- NH* → H* + N* on NH-precovered Ir(111) (7.8 NH/nm²), 1.03 nm² of surface per periodic cell: rev-vdW-DF2 (remark: this method missed its lab check on clean surfaces' barriers) intrinsic activation energy of the surface step, from the adsorbed reactant 0.98 eV, reverse activation barrier from the separately adsorbed products 1.11 eV, transition-state energy relative to that on the clean surface, both referenced to the gas phase 1.07 eV
- MoO2Cl2* → MoOCl2* + O* on Mo(110) precovered with 7.1 CH3/nm², 1.12 nm² of surface per periodic cell: RPBE//rev-vdW-DF2 (remark: the saddle has no imaginary mode on a rigid slab) intrinsic activation energy of the surface step, from the adsorbed reactant 0.01 eV, transition-state level on the energy profile, with the gas-phase reactant as zero -0.11 eV, transition-state energy relative to that on the clean surface, both referenced to the gas phase 2.70 eV